Calculated properties

RbAgZrSeS2 in #11
functional: r²SCAN+rVV10
remark: without LO-TO splitting
highest zone-center phonon frequency: 313 cm-1

CdSb2O6 in #162, at 300 kelvin
functional: r²SCAN
median speed (heat carriers along the worst direction): 1.6 km/s
median lifetime (heat carriers along the worst direction): 15 ps

Al6(BO3)5F3 in #176, hole-type charge carriers
functional: HSE06+SOC
remark: The holes are so heavy that they may hop rather than move in bands, which the calculation assumes
Seebeck coefficient at 900 K (doping 1e+18 per cm³): 851 μV/K
Seebeck coefficient at 900 K (doping 1e+19 per cm³): 653 μV/K
Seebeck coefficient at 900 K (doping 1e+20 per cm³): 455 μV/K
Seebeck coefficient at 900 K (doping 1e+21 per cm³): 256 μV/K

HfFeRuSn in #216, at 600 kelvin
functional: r²SCAN
lattice thermal conductivity: 8.8 W/(m K)
isotopically pure lattice thermal conductivity: 9.2 W/(m K)
lattice thermal conductivity in 100 nm grains: 6.7 W/(m K)
lattice thermal diffusivity: 3.4 mm²/s
isochoric heat capacity: 2.59 MJ/(m³ K)
heat capacity weighted anharmonic linewidth percent of frequency: 0.77

MoP2O8 in #18
functional: r²SCAN+rVV10 and r²SCAN
largest longitudinal e: 0.02 C/m²
largest longitudinal d: 1.1 pC/N
largest shear d: 5.5 pC/N
size of hydrostatic d: 0.0 pC/N
largest longitudinal g: 20.8 mV m/N
largest thickness coupling k2: 0.0 %

La3Au3Bi4 in #220
functional: r²SCAN+rVV10 and r²SCAN
remark: signs depend on the cell's orientation
piezoelectric stress coefficient (e14): -0.39 C/m²

Mg5Ni3O8 in #166
functional: r²SCAN+U and HSE06
static dielectric constant: 10.1

Hf2ZrPt4Sb4 in #121
functional: r²SCAN
highest polar longitudinal frequency: 224 cm-1

WO(P2O7) in #12
functional: r²SCAN+rVV10
highest mode slope: 1.9 cm-1/GPa
highest mode Gruneisen parameter: 0.04
least Gruneisen parameter of modes from 50 cm-1: -0.1
bulk modulus: 29 GPa

Mn2CrO5 in #13
functional: r²SCAN+U and HSE06
static dielectric constant: 14.4

cubic perovskite KCoF3, at 300 kelvin
functional: r²SCAN+U
frequency below which heat is carried (50%): 101 cm-1
frequency below which heat is carried (90%): 298 cm-1

Ba2AgTaO6 in #225, at 600 kelvin
functional: r²SCAN
median free path (heat carriers): 7.4 nm
median speed (heat carriers): 2.6 km/s
median lifetime (heat carriers): 3.2 ps